Simulation summary

[DFT (r2SCAN)] ordered Hf0.5Ti0.5O2 [No. 29]: rigidity modulus = 76 GPa, elastic modulus (E) = 195 GPa
[DFT (r2SCAN)] La3AlO [Pm-3m]: rigidity modulus = 41 GPa, elastic modulus (E) = 103 GPa
[DFT (r2SCAN)] Fe2O4Sr [No. 62]: rigidity modulus = 84 GPa, elastic modulus (E) = 217 GPa
[r2SCAN+U] Cs2RbFeF6 [Fm-3m]: rigidity modulus = 16 GPa, elastic modulus (E) = 42 GPa
[DFT (r2SCAN)] DyCoO3 [R-3c]: rigidity modulus = 107 GPa, elastic modulus (E) = 278 GPa
[DFT (r2SCAN)] ScHfCo4 [F-43m]: rigidity modulus = 51 GPa, elastic modulus (E) = 138 GPa
[DFT (r2SCAN)] Co2NPV3 [No. 227]: rigidity modulus = 163 GPa, elastic modulus (E) = 406 GPa
[DFT (r2SCAN)] NNbTc [No. 129]: rigidity modulus = 166 GPa, elastic modulus (E) = 424 GPa
[r2SCAN+U] Cu2LaO4 [No. 88]: rigidity modulus = 53 GPa, elastic modulus (E) = 142 GPa
[DFT (PBEsol)] B2W3 [No. 65]: rigidity modulus = 200 GPa, elastic modulus (E) = 505 GPa
[DFT (r2SCAN)] Ba3Ca12Nb16O48Rb [No. 6]: rigidity modulus = 85 GPa, elastic modulus (E) = 220 GPa
[DFT (r2SCAN)] AgAs2CsGePt9 [No. 38]: rigidity modulus = 43 GPa, elastic modulus (E) = 111 GPa